First-principles data

Formula  Symmetry  System  Functional  Remark  Result
C18H4Cl4As4S4  P-1  -3% uniaxial strain along [001]  r2SCAN+D3(BJ)  -  d_max from C to its first coordination shell 1.398 Å; mean ε_trans 1.268 %
C12H10Cl2HgN2O4  P-1, no. 2  under an applied pressure of 1.5 GPa  r2SCAN+D3(BJ)  doubtful  electron effective mass m* 3.61 mₑ
HfZr5GaSb2  Amm2  -2% biaxial strain in the (001) plane  HISS+SOC  -  electronic DOS in a window of about ±0.2 eV centered on the Fermi energy 0.265 states/eV per atom
C54 RuAl2  -  +3.6% axial strain in the [010] direction  AM05  -  atomic volume 14.0 A^3/atom